Computed values

[r²SCAN+rVV10] clean TiN (100) facet, reaction BuCN → C5H8N* + H* (by C-H scission, with the H going to the surface's N; BuCN = pentanenitrile), 1.16 nm² supercell (remark: this method missed its lab check on barriers): surface reaction barrier starting from the adsorbed state = 1.15 eV, transition-state level, with the zero of energy at the separated reactants = 0.09 eV
[HSE06-D3(BJ)//r²SCAN+rVV10] a-SiO2 (4.1 OH/nm²), reaction tBuCOOH → O2CtBu* + H* (by O-H scission, opening one of the surface's Si-O bonds; tBuCOOH = pivalic acid), 1.45 nm² supercell (remark: r2SCAN+rVV10 missed its lab check on barriers; one patch of a glass that a learned potential made; the slab has a lower form): surface reaction barrier starting from the adsorbed state = 1.33 eV, transition-state level, with the zero of energy at the separated reactants = -0.03 eV
[rev-vdW-DF2//r²SCAN+rVV10] clean (0001) facet of Ru, reaction Mo(C6H6)2 → C12H11Mo* + H* (by C-H scission), 1.01 nm² supercell (remark: r2SCAN+rVV10 missed its lab check on barriers; crowded by its periodic images; the adsorbed molecule has a nearly broken bond): surface reaction barrier starting from the adsorbed state = 1.13 eV
[r²SCAN+rVV10] Si(100)-(2×1), with one F on each dimer atom, etch step F2(g) → F (on a further Si and a further Si) + F (on the site's neighbour Si), with the surface's Si-Si parted (the first reaction of F2 near the Si-Si dimer bond of (*Si)2(*SiF)SiF; biaxially strained by -2%), 1.14 nm² cell (remark: this method missed its lab check on barriers; another bond may react more easily; no saddle was found): activation energy Ea referenced to the path's starting point = 0.00 eV
[rev-vdW-DF2//r²SCAN+rVV10] adsorbate-free Si(001)-2×1 with one Sn atom on the nearest crystallographically similar top site not bonded to the site, reaction SiH4(g) → SiH3* + H* (dissociative adsorption) at the two atoms of one dimer (bare Si and bare Si), 2.36 nm² surface cell (remark: r2SCAN+rVV10 missed its lab check on barriers): barrier height referenced to the adsorbed state = 0.31 eV, ΔE‡ measured from the infinitely separated reactants = -0.01 eV, backward reaction barrier = 1.98 eV, energetic span δE, max(Ej − Ei) with state j after state i = 0.31 eV
[rev-vdW-DF2//r²SCAN+rVV10] Si(001)-(2×1)-H surface in which the nearest equivalent top-layer site not bonded to the reaction site holds one Ga atom, reaction H* + H* → H2(g) (recombinative desorption) at the two atoms of one dimer (Si-H and Si-H), Ga without H, 2.36 nm² supercell (remark: r2SCAN+rVV10 missed its lab check on barriers): Ea = 2.50 eV, Eb,rev referenced to the adsorbed products = 0.65 eV
[r²SCAN+rVV10] otherwise uncovered Si(001)-2×1 surface, one Ge atom buried just below the reacting site, reaction GeH3* → GeH2* + H* (decomposition of an adsorbed fragment; the group's H moves to a surface Si atom that is two bonds from its site, and its Ge atom bonds to a surface Si atom that is three or more bonds from its site) at the two atoms of one dimer (Si-GeH3 and Si-H), 2.36 nm² surface cell (remark: this method missed its lab check on barriers; a lower path may exist; other bonds change too; the saddle covers only part of the step; the saddle may be that of another motion): Ea = 1.11 eV
[rev-vdW-DF2//r²SCAN+rVV10] germanium (100)-(2×1) surface passivated with one OH and one H per dimer, OH groups in a line on one side of the dimer row, reaction O-H* + GaMe3 → O-GaMe2* + CH4 (first ligand exchange), 1.28 nm² surface cell (remark: r2SCAN+rVV10 missed its lab check on barriers): barrier height referenced to the adsorbed state = 0.91 eV, ΔE‡ measured from the infinitely separated reactants = 0.02 eV, Eb,rev referenced to the adsorbed products = 1.48 eV, overall barrier height, largest energy difference between any state and a later, higher one, counting desorption = 0.91 eV
[RPBE//r²SCAN+rVV10] F-terminated β-Ga2O3(010) (11.6 F/nm²), ligand transfer F* + SiHCl(CH3)2 → Cl* + SiHF(CH3)2, which hands Cl to a top Ga atom (originally bonded to 3 F and 2 O), 1.37 nm² surface cell (remark: r2SCAN+rVV10 missed its lab check on barriers; the surface is metastable, as it has a lower form): E(TS) − E(adsorbed state) = 0.98 eV, relative energy of the transition state, with the separated reactants as zero = 1.08 eV, reverse barrier height referenced to the adsorbed products = 0.07 eV
[rev-vdW-DF2//r²SCAN+rVV10] clean (111) facet of Cu, reaction CH3O3S* → CH3O2S* + O* at a full inhibitor layer of methanesulfonic acid (bound by MeSO3H → CH3SO3* + ½ H2; 5.4 per nm²), 1.48 nm² supercell (remark: r2SCAN+rVV10 missed its lab check on layers' densities and losses; other bonds change too; the initial surface has a lower form): Ea = 1.47 eV
[r²SCAN+rVV10] β-Si3N4(0001) substrate with reactive-site densities of 6.0 NH2/nm² and 6.0 NH/nm², reaction N-AlEt2* + NH3 → N-AlEt(NH2)* + C2H6 (co-reactant's ligand exchange; following N-H* + AlEt3 → N-AlEt2* + C2H6; the grafted Al is bonded to one N and two NH2 of the surface), 1.50 nm² surface cell (remark: this method missed its lab check on barriers; a higher saddle may lie on the way; a lower path may exist): barrier height referenced to the adsorbed state = 1.67 eV, ΔE‡ measured from the infinitely separated reactants = 1.32 eV, Eb,rev referenced to the adsorbed products = 2.57 eV
[HSE06-D3(BJ)//r²SCAN+rVV10] hydroxylated monoclinic HfO2(-111) surface with terminal and bridging OH densities of 2.3 and 2.3 nm⁻², respectively, reaction O-Hf(C5H5)(NMe2)2* + H2O → O-Hf(C5H5)(NMe2)(OH)* + HNMe2 (co-reactant's ligand exchange; following O-H* + HfCp(NMe2)3 → O-Hf(C5H5)(NMe2)2* + HNMe2; the grafted Hf is bonded to two O of the surface), 1.31 nm² surface cell (remark: r2SCAN+rVV10 missed its lab check on barriers; a higher saddle may lie on the way; the barrier may be largely the molecule's release from another site): barrier height referenced to the adsorbed state = 2.13 eV, ΔE‡ measured from the infinitely separated reactants = 0.88 eV, Eb,rev referenced to the adsorbed products = 0.86 eV
[RPBE//r²SCAN+rVV10] pristine α-Al2O3(0001), reaction SiMe2(NMe2)2 → SiMe2(NMe2)* + NMe2* (dissociative adsorption), 1.37 nm² surface cell (remark: r2SCAN+rVV10 missed its lab check on barriers): barrier height referenced to the adsorbed state = 0.61 eV, ΔE‡ measured from the infinitely separated reactants = 0.15 eV, backward reaction barrier = 0.83 eV
[RPBE//r²SCAN+rVV10] clean Ge(001)-2×1 terminated by a monolayer of As, reaction 2 As (top layer) → As2(g) + a dimer vacancy (desorption of a group V dimer) at the two atoms of one dimer (bare As and bare As), 2.56 nm² surface cell (remark: not checked against measurements; for the first to leave a perfect terrace; no saddle was found): Ea = 3.93 eV
[r²SCAN on r²SCAN+rVV10 geometries] fluorine-doped silicate glass (SiOF) with 7 at% F (Si36F8O68 supercell), reaction Si-F + H2O → Si-OH + HF of one molecule with one Si-F bond, at the bond site of the lowest-energy saddle point identified (remark: barely checked against measurements; the glass is a bond-switching model; probably about 0.2 eV too low, to judge by coupled cluster on molecules): ΔE‡ relative to the molecule's lowest minimum beside the bond = 0.39 eV
[RPBE//r²SCAN+rVV10] (110)-oriented tungsten with a clean surface, etch step SF6(g) → 3 F (each on 1 W) + SF3 (near the surface, with no covalent bond to it), where the SF3 is held as a cation (SF6 breaking its S-F bond), 1.13 nm² surface cell (remark: not checked against measurements): E(TS) − E(adsorbed state) = 0.31 eV, relative energy of the transition state, with the separated reactants as zero = 0.48 eV, backward reaction barrier = 4.13 eV, highest overall barrier between any state and a later state on the energy profile = 0.48 eV
[HSE06-D3(BJ)//r²SCAN+rVV10] H-terminated In0.25Ga0.75N(0001) apart from the reaction site, reaction Mg(C5H5)2(g) + NH2* → NH(MgC5H5)* + C5H6(g) (exchange with a surface group; the two bonds swap partners) at a surface Ga atom, 0.75 ML H coverage, H on an adjacent Ga, 1.11 nm² surface cell (remark: not checked against measurements; a barrierless path may exist; a higher saddle may lie on the way; one random arrangement of the alloy; the saddle covers only a later part of the step): reaction barrier starting from an intermediate, E_act = 1.49 eV, ΔE‡ measured from the infinitely separated reactants = -0.65 eV, barrier for the back reaction out of an intermediate = 1.29 eV, overall barrier height, largest energy difference between any state and a later, higher one, counting desorption = 2.03 eV